Simulation summary

## BiGaO3 [Pnma]
r2SCAN meta-GGA results
mean Bi Bader volume: 16.2 Å3
mean Ga Bader volume: 6.9 Å3
mean O Bader volume: 11.7 Å3

## tetragonal Ir₂MoTi₃ [P4/mmm, no. 123]
r2SCAN meta-GGA results
Ti 3d partial density of states at the Fermi level per eV per Ti atom: 0.53
Mo 4d partial density of states at the Fermi level per eV per Mo atom: 0.82
Ir 5d partial density of states at the Fermi level per eV per Ir atom: 0.56

## orthorhombic Ti₃CBi [Cmcm, no. 63]
r2SCAN meta-GGA results
plasma frequency: 3.00 eV
√⟨v_F²⟩: 3.15 ×10⁵ m/s
electrical resistivity times electron MFP: 18.0 ×10⁻¹⁶ Ω m²
lowest free-carrier plasma energy: 1.78 eV
maximum plasma frequency: 4.03 eV
ρλ along the most favorable axis: 10.4 ×10⁻¹⁶ Ω m²

## tetragonal Al₂PtRhCo₂Mn₂ [P-4m2, no. 115]
r2SCAN meta-GGA results
bulk modulus: 182 GPa